## alpha-Sn (Fd-3m), +2% uniaxial strain along [111], other dimensions held
DFT (PBE) results
lowest optical-branch frequency at the BZ center (negative for an imaginary mode): 175.4 cm^-1